Formula & Case & Method & Remark & Result \\
\hline
sphalerite-structure AlN:(Li,Si) with 2.08 at.% Li and 4.17 at.% Si relative to all cations & fully relaxed, single Al$_{45}$Si$_2$LiN$_{48}$ SQS & PBEsol & not checked against measurements & relative energy with respect to the wurtzite phase 52.1 meV per formula unit \\
dissociation of adsorbed CH$_3$CH(CH$_3$)CH$_3$ into CH$_3$C(CH$_3$)CH$_3$* and H* on Al-terminated NiAl(100) & - & harmonic transition-state theory on RPBE//rev-vdW-DF2 & the reactant is unbound in this method, so this means little & log10(k$_1$/s⁻¹), forward step, T = 200 °C -2.8; log10(k$_1$/s⁻¹), forward step, T = 300 °C -0.2; log10(k$_1$/s⁻¹), forward step, T = 400 °C 1.6 \\
4H-SiC(11-20) that is otherwise covered with H & reaction H(g) + CH3* → CH4(g) (abstraction by a radical) at a surface Si atom, H bonded to a neighbouring C, A = 1.07 nm² per cell & ωB97M-V//r2SCAN+rVV10 & not checked against measurements & product-complex energy relative to the separated reactants (products adsorbed, not yet desorbed) -0.97 eV; ΔE$_{des}$ of the gaseous product 0.15 eV \\
six-coordinate site of α-AlF$_3$(01-12) & reaction Al* + 3 F* + 2 HI(g) → Al vacancy + AlFI2(g) + 2 HF(g) at a top Al atom (originally bonded to 6 F), 1.92 nm² supercell & r2SCAN+rVV10 & this method missed its lab check on which materials etch & net reaction energy per atom removed 6.40 eV \\